Computed values

Q: What does rev-vdW-DF2 give for the decomposition of chemisorbed or physisorbed HfNF₃ to surface-bound HfNF₂ and F on Hf/N-terminated HfN(100)?
A: The r(Hf···F) of the scissile bond in the transition structure is 3.72 angstrom, the TS imaginary mode frequency with a frozen slab (absolute value) is 78 cm-1, the net Bader charge of the adsorbate at the transition state is -1.65 e and the E_ZPE(TS) − E_ZPE(IS) is -0.02 eV.